DFT results

crystal & system & functional & remark & Fermi-level density of states of cation layer 5 [per eV per cation] & Fermi-level density of states of cation layer 6 [per eV per cation] \\
\hline
polar orthorhombic Hf$_{0.5}$Zr$_{0.5}$O$_{2}$(001) thin film (space group Pca2_1) with silicon-terminated MoSi$_{2}$(001) top and bottom electrodes shorted together & 8 cation planes thick, ordered alloy, tetragonal MoSi2 strained to fit the film, abrupt single-domain model, polarization counted from cubic fluorite, polarized from bottom to top, with one O moved from the film's outermost layer into the electrode at the top interface, one per 53 Å², neutral cell, planes counted from the interface that the polarization points away from & r2SCAN+rVV10 & not checked against measurements & 2.4e-05 & 0.00031 \\